Calculated properties

P63/mmc Sr(10-11) on Pm-3n Mo3Ge(110) by r2SCAN+rVV10 => work of separation W<sub>sep</sub> 2.36 J/m2, shortest interatomic distance across the interface 3.21 Å, contact potential -1.37 eV
In3SnO6 (R3) by DFT (r2SCAN) => shear modulus 57 GPa, elastic modulus (E) 154 GPa